{"formula": "initially clean Ge(100)-p(2×2) with buckled dimers after adsorption of 3.1 HF molecules per nm²", "case": "1.28 nm² surface cell", "xc": "r2SCAN+rVV10", "remark": "from a provisional projection", "mean H-Ge ICOHP for added H bonded to 1 Ge [eV]": -6.15, "average covalent bond order ICOBI between H and Ge for newly added H bonded to 1 Ge": 0.93}